Computed values

Cu4 Ga3 Nb6 [P2₁2₁2₁] by DFT (PBEsol) -> mass density 8.86 g/cm^3, DOS(EF) 0.73 per eV per atom
Rb2PbF4 [I4/mmm] by r2SCAN+rVV10 -> mass density 4.75 g/cm^3, formation energy ΔEcp relative to the most competing phases 84 meV per atom, cohesive energy per atom 3.90 eV per atom
OsSiS [Pmn21] by DFT (PBEsol) -> mass density 9.26 g/cm^3
Ti3ON [R3m] by DFT (r2SCAN) -> mass density 5.16 g/cm^3, formation energy ΔEcp relative to the most competing phases 55 meV per atom, cohesive energy per atom 6.28 eV per atom, DOS(EF) 0.56 per eV per atom
Co1 Pb2 Ti6 [P-62m] by DFT (r2SCAN) -> mass density 7.73 g/cm^3, formation energy ΔEcp relative to the most competing phases 28 meV per atom, cohesive energy per atom 4.44 eV per atom, DOS(EF) 0.64 per eV per atom
O5 P1 V1 [P4/n] by r2SCAN+rVV10 -> mass density 3.51 g/cm^3, formation energy ΔEcp relative to the most competing phases -82 meV per atom, cohesive energy per atom 5.72 eV per atom
Al2 Zn1 [P-3m1] by DFT (r2SCAN) -> mass density 4.27 g/cm^3, formation energy ΔEcp relative to the most competing phases 18 meV per atom, cohesive energy per atom 2.87 eV per atom, DOS(EF) 0.40 per eV per atom
As2 Ru3 Si1 Zr3 [P-62m] by DFT (r2SCAN) -> mass density 8.61 g/cm^3, formation energy ΔEcp relative to the most competing phases -56 meV per atom, cohesive energy per atom 6.18 eV per atom, DOS(EF) 0.57 per eV per atom
Mo6 Re1 Tc1 [P4/mmm] by DFT (r2SCAN) -> mass density 11.62 g/cm^3, cohesive energy per atom 5.92 eV per atom, DOS(EF) 0.932 per eV per atom
α-Si₃N₄ [P31c] by DFT (r2SCAN) -> mass density 3.19 g/cm^3, formation energy ΔEcp relative to the most competing phases -497 meV per atom, cohesive energy per atom 6.02 eV per atom; vs experimental value: density 3.2 g/cm³ (α, ceramic, hot pressed), cohesive energy 3993.2 kJ/mol (α)
Co1 Mn1 Ni1 Zr1 [F-43m] by DFT (r2SCAN) -> mass density 7.54 g/cm^3, cohesive energy per atom 4.89 eV per atom, DOS(EF) 0.49 per eV per atom
Ba1 S4 Ta2 [P222₁] by r2SCAN+rVV10 -> mass density 6.76 g/cm^3, formation energy ΔEcp relative to the most competing phases 26 meV per atom, cohesive energy per atom 6.07 eV per atom
Ba2 H4 Rh1 [I4/mmm] by r2SCAN+rVV10 -> mass density 5.03 g/cm^3, formation energy ΔEcp relative to the most competing phases 76 meV per atom, cohesive energy per atom 3.36 eV per atom, DOS(EF) 0.30 per eV per atom
Cs1 F3 Sn1 [Pm-3m] by DFT (r2SCAN) -> mass density 4.83 g/cm^3, formation energy ΔEcp relative to the most competing phases 136 meV per atom, cohesive energy per atom 3.89 eV per atom
SrSbS2I [P212121] by r2SCAN+rVV10 -> mass density 4.10 g/cm^3, cohesive energy per atom 3.69 eV per atom
Mo1 O7 Se2 [C2] by r2SCAN+rVV10 -> mass density 4.09 g/cm^3, cohesive energy per atom 4.36 eV per atom
Cl4 Na1 Tl1 [P4/nbm] by DFT (r2SCAN) -> mass density 3.50 g/cm^3, formation energy ΔEcp relative to the most competing phases 76 meV per atom, cohesive energy per atom 2.60 eV per atom
LuYSb2 [P4/mmm] by r2SCAN+rVV10 -> mass density 7.36 g/cm^3, formation energy ΔEcp relative to the most competing phases 7 meV per atom, cohesive energy per atom 4.94 eV per atom, DOS(EF) 0.11 per eV per atom
H1 Pd1 [P6₃/mmc] by DFT (r2SCAN) -> mass density 10.37 g/cm^3, formation energy ΔEcp relative to the most competing phases 50 meV per atom, cohesive energy per atom 3.26 eV per atom, DOS(EF) 0.25 per eV per atom; vs experimental value: H1 Pd1 (Fm-3m): cohesive energy 3.29 eV per atom
HgZn3 [Cmcm] by DFT (r2SCAN) -> mass density 9.42 g/cm^3, cohesive energy per atom 1.12 eV per atom, DOS(EF) 0.196 per eV per atom
N2 Nd2 O2 Ti1 [Cmce] by DFT (r2SCAN) -> mass density 6.90 g/cm^3, formation energy ΔEcp relative to the most competing phases 44 meV per atom
Al1 N1 Ti2 [P6₃/mmc] by DFT (r2SCAN) -> mass density 4.35 g/cm^3, formation energy ΔEcp relative to the most competing phases -41 meV per atom, cohesive energy per atom 5.72 eV per atom, DOS(EF) 0.47 per eV per atom; vs experimental value: density 4.31 g/cm³ (hexagonal H phase, 298 K, calculated from lattice parameters)
TlF [P-421m] by r2SCAN+rVV10 -> mass density 9.11 g/cm^3, cohesive energy per atom 3.51 eV per atom; vs experimental value: TlF (Pbcm): density 8.23 g/cm³ (277 K), cohesive energy 582 kJ/mol, or 3.02 eV per atom (heats of formation)
As1 Ca2 Ga2 [P-3m1] by DFT (r2SCAN) -> mass density 4.20 g/cm^3, formation energy ΔEcp relative to the most competing phases 49 meV per atom, cohesive energy per atom 3.41 eV per atom, DOS(EF) 0.32 per eV per atom